DFT results

Al₅Co₄Mn (P4/mmm, tetragonal) by PBEsol+DMFT -> max. long-lived d moment (PM state) 1.996 Bohr magnetons, highest instantaneous on-site magnetic moment of the d electrons 2.595 Bohr magnetons
C₉H₆AuClN₃PS₃ (P1̄, triclinic), at p = 6 GPa by r2SCAN+D3(BJ) (remark: doubtful: the cell isn't fully relaxed) -> hole effective mass (harmonic mean over directions) 1.328 m_e
Zr5As4 (P63/mcm), on the lattice of Zr5Sb4 by optB88-vdW -> near-Fermi-level density of states (DOS, window half-width ≈ 0.4 eV) 0.654 states/eV per atom
Cd4MgSTe4 (Cm) by DFT (PBEsol) -> formation energy from the elements -0.52 eV atom⁻¹
Fe₅Hf₄Y (P4/mmm, tetragonal) by r2SCAN+rVV10 -> near-Fermi-level density of states (DOS, window half-width ≈ 0.2 eV) 0.240 states/eV per atom
Al₃AuNb₂ (R3̄m, rhombohedral) by HSE06 hybrid DFT -> calculated band-gap energy 0.00 eV
AlGa₂P₃ (Cm, monoclinic), at p = 1 GPa by HSE06@PBE -> calculated band-gap energy 2.20 eV
MoCoGe (Pnma), at 4 GPa by PBEsol+DMFT -> calculated band-gap energy 0.00 eV
Br₅Cs₂Li₂Na (P1, triclinic), uniaxial [100] strain of +3% by DFT (PBEsol) -> lattice parameter a 4.595 Å, lattice constant b 8.030 Å, c-axis length 10.02 Å, density 3.528 g/cm3, average nearest-neighbor distance 2.801 Å, minimum first-shell distance around Cs 3.468 Å
Ag₂CuInLa₄ (R3̄m, rhombohedral) by optB88-vdW -> near-Fermi-level density of states (DOS, window half-width ≈ 0.2 eV) 1.046 states/eV per atom
Zn2Al2SiGeO8F2 (C2) by SevenNet-0+D3(BJ) (machine-learned potential) -> volume 10.4 Å^3/atom
Ga₅In₃S₃Se₅ (P3m1, trigonal) by rev-vdW-DF2 -> formation energy from the elements -0.57 eV atom⁻¹
CaLi4As2 (C2/m), on the lattice of CaLi4P2 by HSE06 hybrid DFT -> calculated lowest direct bandgap 2.559 eV, hole effective mass (harmonic mean over directions) 0.343 m_e
La₄OSn₂ (I4/mmm, tetragonal) by BEEF-vdW (remark: doubtful: the average over energy may be far from the value at the Fermi level itself, and can even change the other way) -> near-Fermi-level density of states (DOS, window half-width ≈ 0.2 eV) 1.257 states/eV per atom
CMn₂SiZr (Cmcm, orthorhombic), treated as non-magnetic by r2SCAN meta-GGA -> lattice parameter a 3.653 Å, c-axis length 6.599 Å, density 6.491 g/cm3, average nearest-neighbor distance 2.032 Å
CoIn8 (P-62m), +1.5% biaxial strain in the (0001) plane by DFT (PBEsol) -> volume 23.1 Å^3/atom
Al₃N₂Sb (Immm, orthorhombic) by DFT (PBEsol) (remark: without LO-TO splitting) -> highest Γ-point phonon frequency 653 cm⁻¹
NiP₂Si (P4̄m2, tetragonal), under biaxial strain of -1% in the (001) plane by GAM -> volume 16.6 Å^3/atom
Ca₄RhSn₃ (Pmm2, orthorhombic) by r2SCAN meta-GGA -> volume 28.8 Å^3/atom
beta-Ge₃N₄ (P6₃/m, hexagonal), under biaxial strain of +3% in the (112̄0) plane by r2SCAN meta-GGA -> volume 12.8 Å^3/atom
FeCo3Pt (P21/m), +1.5% biaxial strain in the (001) plane, other dimensions held by HISS (remark: doubtful: the cells may be in different spin or electronic states, so their differences needn't come from the stated change) -> net spin moment 1.92 μB/atom
AgAlSiTe4 (I-4), +2.4% uniaxial strain along [001] by PET-OMAD-S (machine-learned potential) -> energy difference ΔE with respect to the unstrained lattice 1.981 meV per atom, uniaxial tensile stress (negative in compression) 0.882 GPa
Co₆Ta₇ (R3̄m, rhombohedral), at p = 1.5 GPa by PET-MAD-S 1.6 (machine-learned potential) -> volume 14.0 Å^3/atom
NbTe (P6₃/mmc, hexagonal) by DFT-LDA -> near-Fermi-level density of states (DOS, window half-width ≈ 0.4 eV) 0.723 states/eV per atom